{"compound": "LiScBr4", "space_group": "Cmmm, No. 65", "method": "PBE+D3(BJ)", "remark": "without LO-TO splitting", "maximum zone-center phonon frequency (no LO-TO splitting) [cm⁻¹]": 303}
{"compound": "NbSi4C5", "space_group": "P3m1, No. 156", "method": "PET-MAD-S 1.6 (machine-learned potential)", "remark": "without LO-TO splitting", "maximum zone-center phonon frequency (no LO-TO splitting) [cm⁻¹]": 862}
{"compound": "MgPbSSe", "space_group": "R3m, No. 160", "method": "PET-MAD-S 1.6 (machine-learned potential)", "remark": "without LO-TO splitting", "maximum zone-center phonon frequency (no LO-TO splitting) [cm⁻¹]": 230}
{"compound": "zinc-blende AlP", "space_group": "F-43m", "method": "DFT-r2SCAN", "remark": "without LO-TO splitting", "maximum zone-center phonon frequency (no LO-TO splitting) [cm⁻¹]": 439, "experiment": "zone-centre TO phonon 13.2 THz"}